Q: What does r2SCAN give for Al occupying Ni sites at the coincidence-lattice interface of NiAl(110) against Ta-terminated TaN(0001) (WC structure) (substituting on the most compressed Ni site, one antisite atom per 1.51 nm², matched at 13:20 surface cells, rotated by 16.1°, TaN strained by 1.5% and -0.6%) (remark: not checked against measurements; an idealized interface, with no sites tried inside the TaN)?
A: The segregation energy relative to a substitutional site in bulk NiAl (negative = favorable segregation) is 0.16 eV.

Task: estimate the PBEsol result for the band of the symmetric P-H stretch of PH2 bonded to Si (one mode per cell) at the reacting site after the step PH3(g) → PH2* + H* (at two neighbouring top atoms (bare Si and bare Si)) on H-terminated Si(111) (apart from the reaction site) (1.2 nm² cell) (remark: not checked against measurements; the product may have lower forms; rough, from few k-points).
Answer: IR intensity per cell summed over both in-plane directions 13 km/mol

Task: estimate the scalar-relativistic r2SCAN result for the isolated neutral F–Cu diatomic system (lowest electronic state found, the interaction energy over the bare nuclei's repulsion) (remark: not checked against measurements).
Answer: screening function Φ(R = 0.15 Å) 0.355, screening function Φ(R = 0.2 Å) 0.268, screening function Φ(R = 0.25 Å) 0.210, screening function Φ(R = 0.3 Å) 0.170, screening function Φ(R = 0.35 Å) 0.135 and screening function Φ(R = 0.4 Å) 0.105

Task: estimate the r2SCAN+rVV10//rev-vdW-DF2 result for SiClN(C(CH3)(NCH(CH3)2))(CH(CH3)2)* decomposition to SiCl* and iPr-amd* on CoSi2(110) with Co/Si termination (iPr-amd: N,N'-diisopropylacetamidinate) (remark: not checked against measurements).
Answer: energy of reaction with all species adsorbed separately -0.76 eV

Q: What does HSE06 give for a stack of orthorhombic HfO2(100) on amorphous SiO2 (interface 1) (remark: one small model of the interface; this method missed its lab check)?
A: The valence band offset (VBM of orthorhombic HfO2 less that of amorphous SiO2) is 0.56 eV and the conduction band offset (CBM of amorphous SiO2 less that of orthorhombic HfO2) is 0.88 eV.

Q: What does DLPNO-CCSD(T)/CBS//B3LYP-D4 plus ωB97M-V/SMD solvation give for the transformation of Si(OH)3(OGe(OH)3) into Si(OH)3(OP(O)(OH)2) by aqueous H3PO4 with release of Ge(OH)4 (undissociated molecules at 1 mol/L in pure water, no explicit solvent) (remark: checked against only a few measurements)?
A: The free energy of reaction ΔGr (T = 25 °C) is 1.5 kJ/mol.

Task: estimate the r2SCAN result for Re on Hf's site in monoclinic HfO2 (P21/c) (net spin 3 μB at charge -2 and 2 μB at charge -3, in a metastable form at charge -3) (remark: one charge is never the lowest (negative U); the spin is unsure; one charge would lose its carrier to a band; this method missed its lab check).
Answer: (2−/3−) CTL above the VBM 4.65 eV and (2−/3−) CTL below the CBM -0.07 eV

Q: What does PBEsol on HSE06 geometries give for an O vacancy in monoclinic ZrO2 (charge +1, spin 1/2, on the O site with 3 Zr at a mean 2.09 Å, about C1 symmetry, nucleus: Zr with 6 O at 2.04 to 2.26 Å, with the most spin) (remark: hardly checked against measurements for such a metal; much of the isotropic part may be the PAW potential's error; the isotropic part is numerically unsure by about 3 MHz; the orbital term is left out, and may be large; the isotropic part lacks core polarization)?
A: The a_iso(⁹¹Zr) is -76.4 MHz.